First-principles data

formula & space group & system & method & (+/0) thermodynamic transition level above the valence band edge [eV] & (+/0) thermodynamic transition level below the conduction band edge [eV] & (0/-) thermodynamic transition level above the valence band edge [eV] & (0/-) thermodynamic transition level below the conduction band edge [eV] \\
\hline
K$_{2}$O$_{3}$Te & P$\bar{3}$, #147 & H$_\text{i}$ & DD-RSH-CAM & 4.80 & 2.00 & 4.88 & 1.91 \\